Computed values

1. gas-phase abstraction Cu(iPr-amd) + H → Cu(CH$_3$CH(CH$_2$)NC(CH$_3$)NCH(CH$_3$)CH$_3$) + H$_2$, iPr-amd: N,N'-diisopropylacetamidinate: ωB97M-V//ωB97X-D3(BJ) (remark: this method missed its lab check on transition metals' reaction enthalpies) Gibbs free energy of reaction at 400 °C and 1 bar -42.3 kJ/mol